DFT results

Compound  Space group  Theory  Electronic DOS in a window of about ±0.4 eV centered on the Fermi energy [states/eV per atom]
BiIn$_9$Mg$_2$  P4/mmm  mBEEF  0.423